Calculated properties

the gas-phase dissociation Fe(CO)3(N2) → Fe(CO)2(N2) + CO / PBE0-D3(BJ)//ωB97X-D3(BJ) (remark: not checked against measurements; a ground state's spin is unsure) / bond dissociation energy at 0 K: 1.41 eV
symmetric cleavage of gas-phase C₂F₄ to give CF₂ + CF₂, parent molecule: tetrafluoroethylene / ωB97M-V//ωB97X-D3(BJ) (remark: not checked against measurements) / bond dissociation energy at 0 K: 2.80 eV
gas-phase dissociation TiCpCl2 → TiCpCl + Cl / ωB97M-V//ωB97X-D3(BJ) (remark: not checked against measurements) / bond dissociation energy at 0 K: 4.37 eV
gas-phase dissociation Ta(NtBu)(OH)3 → Ta(OH)3 + NtBu / B2GP-PLYP-D3(BJ)//ωB97X-D3(BJ) (remark: not checked against measurements) / bond dissociation energy at 0 K: 6.13 eV
gas-phase dissociation HfCp(NMe2)3 → Hf(NMe2)3 + Cp / r2SCAN-D4//ωB97X-D3(BJ) (remark: not checked against measurements) / bond dissociation energy at 0 K: 4.12 eV
H atom loss from gaseous AlH₃(CO) to form AlH₂(CO) / r2SCAN-D4//ωB97X-D3(BJ) (remark: not checked against measurements) / bond dissociation energy at 0 K: 2.89 eV
H atom loss from gaseous SiH₂Br to form SiHBr / B2GP-PLYP-D3(BJ)//ωB97X-D3(BJ) (remark: not checked against measurements) / bond dissociation energy at 0 K: 2.50 eV
gas-phase dissociation SiMe3(NH2) → SiMe3 + NH2 / CCSD(T)//ωB97X-D3(BJ) (remark: not checked against measurements) / bond dissociation energy at 0 K: 4.64 eV
the gas-phase dissociation Si(allyl)H3 → Si(allyl)H2 + H / r2SCAN-D4//ωB97X-D3(BJ) (remark: not checked against measurements) / bond dissociation energy at 0 K: 3.70 eV
gas-phase dissociation SiH(OMe)2 → Si(OMe)2 + H / ωB97M-V//ωB97X-D3(BJ) (remark: not checked against measurements) / bond dissociation energy at 0 K: 1.55 eV
the gas-phase dissociation TaF5(AsH3) → TaF5 + AsH3 / r2SCAN-D4//ωB97X-D3(BJ) (remark: not checked against measurements) / bond dissociation energy at 0 K: 0.41 eV
gas-phase dissociation RhCp(py) → RhCp + pyridine, py: pyridine / ωB97M-V//ωB97X-D3(BJ) (remark: not checked against measurements) / bond dissociation energy at 0 K: 1.88 eV
gas-phase dissociation c-C5F8 → C5F7 (SMILES F[C]1C(F)=C(F)C(F)(F)C1(F)F) + F, parent molecule: octafluorocyclopentene / r2SCAN-D4//ωB97X-D3(BJ) (remark: not checked against measurements) / bond dissociation energy at 0 K: 4.34 eV
the gas-phase dissociation SeMeBr → SeBr + CH3 / r2SCAN-D4//ωB97X-D3(BJ) (remark: not checked against measurements) / bond dissociation energy at 0 K: 2.35 eV
gas-phase dissociation CuCp(PMe3) → CuCp + PMe3 / ωB97M-V//ωB97X-D3(BJ) (remark: not checked against measurements) / bond dissociation energy at 0 K: 2.13 eV
gas-phase dissociation MeN=CH2 → H2CN + CH3, parent molecule: N-methylmethanimine / CCSD(T)//ωB97X-D3(BJ) (remark: not checked against measurements) / bond dissociation energy at 0 K: 3.04 eV